Calculated properties

Within ωB97M-V on a saddle from the learned potential OrbMol-v2, the gas-phase insertion pathway from RuOF$_{4}$ + SiCl$_{2}$ to RuO(SiCl$_{2}$F)F$_{3}$ (remark: not checked against measurements; DFT didn't confirm this saddle) is found to have an electronic energy of the singlet transition state relative to the separated reactants of -2.7 kJ/mol.

Within r2SCAN-D4 on a saddle from the learned potential OrbMol-v2, the gas-phase protolysis IrF6 + CH3SH → Ir(CH3S)F5 + HF (remark: not checked against measurements; DFT didn't confirm this saddle; strong spin-orbit coupling is left out) is found to have a transition-state electronic energy relative to the separated reactants (quartet path, step 1 of 2) of -20.3 kJ/mol.

the gas-phase ligand-exchange reaction RhF$_{6}$ + AlI$_{3}$ → RhF$_{5}$I + AlFI$_{2}$ was studied in PW6B95-D3(BJ) on a saddle from the learned potential OrbMol-v2 (remark: not checked against measurements; DFT didn't confirm this saddle), where its transition-state electronic energy relative to the separated reactants (quartet path, step 2 of 2) equals -441.2 kJ/mol.

the gas-phase oxidative addition Cu(hfac) + HI → CuH(hfac)I (hfac: hexafluoroacetylacetonate) was studied in PBE0-D3(BJ) on a saddle from the learned potential OrbMol-v2 (remark: not checked against measurements; DFT didn't confirm this saddle), where its electronic energy of the transition state with respect to the separated reactants, triplet pathway equals 179.1 kJ/mol.

the gas-phase ligand-exchange reaction Ta(CH$_{3}$)$_{2}$Br$_{3}$ + Al(CH$_{3}$)$_{3}$ → Ta(CH$_{3}$)$_{3}$Br$_{2}$ + Al(CH$_{3}$)$_{2}$Br was studied in r2SCAN-D4 on a saddle from the learned potential OrbMol-v2 (remark: not checked against measurements; DFT didn't confirm this saddle), where its relative electronic energy of the singlet TS for step 2 of 2 (separated reactants taken as zero) equals -42.7 kJ/mol.

Within r2SCAN-D4 on a saddle from the learned potential OrbMol-v2, the gas-phase oxidative addition WCp2 + N2H4 → W(NH2)2Cp2 (remark: not checked against measurements; DFT didn't confirm this saddle; strong spin-orbit coupling is left out) is found to have an electronic energy of the singlet transition state relative to the separated reactants of 133.0 kJ/mol and an electronic energy of the transition state with respect to the separated reactants, triplet pathway of 157.1 kJ/mol.

the gas-phase formation of Ru(SiCl3)Cl3 and SiCl4 from RuCl4 and Si2Cl6 by silylation was studied in ωB97M-V on a saddle from the learned potential OrbMol-v2 (remark: not checked against measurements; DFT didn't confirm this saddle; a ground state's spin is unsure), where its electronic energy of the singlet transition state relative to the separated reactants equals 106.8 kJ/mol.

Within PW6B95-D3(BJ) on a saddle from the learned potential OrbMol-v2, the gas-phase oxidative addition Cu(hfac) + HCl → CuH(hfac)Cl (hfac: hexafluoroacetylacetonate) (remark: not checked against measurements; DFT didn't confirm this saddle) is found to have an electronic energy of the transition state with respect to the separated reactants, triplet pathway of 249.7 kJ/mol.